First-principles data

| compound | case | theory | remark | mean energy of the minority-spin W d level in the conduction band above the valence band edge [eV] | E − EV at the bottom of the minority-spin W d conduction-band level [eV] | upper band edge of the W d level (minority spin) in the CB above the VB edge [eV] | occupancy f of the W-d level in the CB (minority spin) [%] | localisation on W of the minority-spin W d level resonant in the conduction band [%] |
|---|---|---|---|---|---|---|---|---|
| α-Ga₂O₃ (R-3c) with W/(W+Ga) = 6.25% (2.6×10²¹ cm⁻³) | neutral dopants arranged periodically, fixed undoped r2SCAN cell, without spin-orbit interaction | TASK on r2SCAN geometries | not checked against measurements | 7.24 | 6.93 | 7.56 | 0.0 | 68 |